| compound | space group | functional | result | observed |
|---|---|---|---|---|
| CsTlTe | P6₃mc | DFT-PBE | E_f -0.67 eV atom⁻¹ | - |
| BaCO₃ | R3m | DFT-r2SCAN | theoretical density 4.38 g/cm3; decomposition energy ΔE_d (compound minus competing phases) 21 meV atom⁻¹; E_coh 6.06 eV atom⁻¹ | BaCO3 (Pnma): density 4.3 g/cm³ (synthetic) |